First-principles data

## two-atom system of uncharged As and Kr in free space, lowest electronic state found, relative to the separated-atom limit
scalar-relativistic CCSD(T) results
remark: not checked against measurements
interaction potential at an internuclear distance of 2 Å: 4.172 eV
interaction potential at an internuclear distance of 2.2 Å: 2.647 eV
interaction potential at an internuclear distance of 2.4 Å: 1.995 eV
interaction potential at an internuclear distance of 2.6 Å: 1.151 eV
interaction potential at an internuclear distance of 2.8 Å: 0.631 eV
interaction potential at an internuclear distance of 3 Å: 0.335 eV

## two-atom system of uncharged Li and Ag in free space, lowest electronic state found, relative to the separated-atom limit
scalar-relativistic Hartree-Fock results
remark: not checked against measurements
interaction potential at an internuclear distance of 0.8 Å: 71.15 eV
interaction potential at an internuclear distance of 0.9 Å: 45.53 eV
interaction potential at an internuclear distance of 1 Å: 29.15 eV
interaction potential at an internuclear distance of 1.1 Å: 18.84 eV
interaction potential at an internuclear distance of 1.2 Å: 12.40 eV
interaction potential at an internuclear distance of 1.3 Å: 8.294 eV

## two-atom system of uncharged Hf and Au in free space, lowest electronic state found, relative to the separated-atom limit
scalar-relativistic ωB97M-V results
remark: not checked against measurements
interaction potential at an internuclear distance of 1 Å: 298.3 eV

## two-atom system of uncharged Cl and Ni in free space, lowest electronic state found, relative to the separated-atom limit
scalar-relativistic CCSD(T) results
remark: not checked against measurements
interaction potential at an internuclear distance of 0.2 Å: 9028.3 eV
interaction potential at an internuclear distance of 0.25 Å: 5637.2 eV
interaction potential at an internuclear distance of 0.3 Å: 3667.9 eV
interaction potential at an internuclear distance of 0.35 Å: 2454.7 eV
interaction potential at an internuclear distance of 0.4 Å: 1702.9 eV
interaction potential at an internuclear distance of 0.45 Å: 1225.7 eV

## an isolated pair of neutral Sc and Pb atoms, lowest electronic state found, relative to the separate atoms
scalar-relativistic r2SCAN results
remark: not checked against measurements
interaction potential at an internuclear distance of 0.7 Å: 762.1 eV
interaction potential at an internuclear distance of 0.8 Å: 461.7 eV
interaction potential at an internuclear distance of 0.9 Å: 292.2 eV

## two-atom system of uncharged Si and Tl in free space, lowest electronic state found, relative to the separated-atom limit
scalar-relativistic LDA results
remark: not checked against measurements; lacks spin-orbit coupling, which matters here
interaction potential at an internuclear distance of 1.6 Å: 8.511 eV
interaction potential at an internuclear distance of 1.8 Å: 2.146 eV
interaction potential at an internuclear distance of 2 Å: -0.622 eV
interaction potential at an internuclear distance of 2.2 Å: -2.009 eV
interaction potential at an internuclear distance of 2.4 Å: -2.626 eV

## two-atom system of uncharged Zr and Ta in free space, lowest electronic state found, relative to the separated-atom limit
scalar-relativistic CCSD(T) results
remark: not checked against measurements
interaction potential at an internuclear distance of 0.4 Å: 6747.3 eV
interaction potential at an internuclear distance of 0.45 Å: 4742.2 eV
interaction potential at an internuclear distance of 0.5 Å: 3351.0 eV
interaction potential at an internuclear distance of 0.6 Å: 1750.4 eV
interaction potential at an internuclear distance of 0.7 Å: 992.6 eV
interaction potential at an internuclear distance of 0.8 Å: 589.9 eV

## two-atom system of uncharged Fe and W in free space, lowest electronic state found, relative to the separated-atom limit
scalar-relativistic PBE0 results
remark: not checked against measurements; lacks spin-orbit coupling, which matters here
interaction potential at an internuclear distance of 1 Å: 124.6 eV
interaction potential at an internuclear distance of 1.1 Å: 72.36 eV
interaction potential at an internuclear distance of 1.2 Å: 41.28 eV
interaction potential at an internuclear distance of 1.3 Å: 22.86 eV
interaction potential at an internuclear distance of 1.4 Å: 12.22 eV
interaction potential at an internuclear distance of 1.5 Å: 6.206 eV